DFT-PBE gives TmScS<sub>2</sub> (P-3m1) an atomic volume of 19.3 A^3/atom.